When the (11-20) surface plane of CuPt-ordered Ga₀.₅Al₀.₅As (R3m) (4.0 Å thick layer) is calculated with PBEsol, the ionisation energy is 5.5 eV. We ran SCAN on a two-dimensional structure of MoSTe (remark: doubtful) and found that its electron affinity χ is 3.3 eV. When a neutral Ga vacancy in GaAl3O6 (R3) (40-atom cell, from the pure elements) is calculated with PBEsol, the formation energy is 9.1 eV. We ran SCAN on the (1 0 0) surface plane of Ga₃P₂As (I-4m2) (7.8 Å thick layer) and found that its electron affinity χ is 4.1 eV. When ordered W₀.₅Mo₀.₅Ge₀.₅Si₁.₅ (Amm2) is calculated with r2SCAN+rVV10, the electronic density of states near the Fermi level (within about 0.2 eV) is 0.074 states/eV per atom. We ran optB86b-vdW on the (1 1 1) surface plane of Sn₃Y (Pm-3m) (13.3 Å thick layer) and found that its work function is 4.0 eV. We ran r2SCAN on a neutral S-on-Se antisite (next to 3 Ti) in MoTiS₂Se₂ (P3m1) (24-atom supercell, elemental reference states) (remark: doubtful: it includes the strain energy of another functional's geometry) and found that its formation energy is -0.4 eV. When the (010) surface of W3Mo (Cmmm) (8.9 Å film) is calculated with PBE, the electronic density of states near the Fermi level (within about 0.2 eV) is 0.705 states/eV per atom.